DFT results

| Formula | Case | Theory | Remark | Result |
|---|---|---|---|---|
| indium zinc oxide (amorphous, 5 In per 1 Zn) | H atom (neighbours In at 1.85 Å (which has 5 O), In at 1.88 Å (5 O); nearest O at 2.62 and 2.67 Å) at interstitial H (charge -1; as H on metal; nearest metals In at 1.9 Å, In at 1.9 Å, In at 3.1 Å, In at 3.3 Å and Zn at 3.4 Å) | r²SCAN | such values missed their lab check, which had only other elements; a learned potential made the glass; usually not the lowest form at this charge | quadrupolar coupling C_Q(²H) 0.067 MHz; quadrupolar asymmetry parameter η$_{Q}$ 0.21 |
| Y/Ta co-doped orthorhombic Pbcn HfO$_{2}$ with 6.25% Y and 6.25% Ta on the cation sites | in-plane lattice fixed to the polar phase's (001) plane at -2% biaxial strain, most stable orientation of this phase, one Hf$_{28}$Y$_{2}$Ta$_{2}$O$_{64}$ special quasirandom structure | r²SCAN+rVV10 | - | effective coordination number (ECN) of O 2.8; average first-shell bond length of O 2.072 Å |
| amorphous SiO$_{2}$ with a surface OH density of 4.1 nm⁻² | band of the O-H stretch of weakly hydrogen-bonded OH bonded to Si (one mode per cell) at the reacting site after the step O-H* + SiH3(NiPr2) → O-SiH3* + HNiPr2, A$_{cell}$ = 1.5 nm² | r²SCAN+rVV10 | one small patch, and a learned potential made the glass; the product may have lower forms | mean internuclear distance r of the bonds taking part in the stretch 0.963 Å; longitudinal Cartesian force constant between the bonded atoms 48.4 eV/Å²; hydrogen-bond length from H to H 1.93 Å |
| gaseous WO2BrCl | - | ωB97X-D3(BJ) | - | permanent electric dipole moment (μ) 1.94 D |